First-principles data

rigid-ion Morse (force field) run on tetragonal rutile SnO2, +1% axial strain in the [001] direction finished: ΔE vs. the undeformed cell = 1.297 meV atom⁻¹, tension-positive uniaxial stress = 3.450 GPa
GGA-PBEsol run on rock-salt PbSe, -1% axial strain in the [001] direction finished: ΔE vs. the undeformed cell = 1.298 meV atom⁻¹, tension-positive uniaxial stress = -1.454 GPa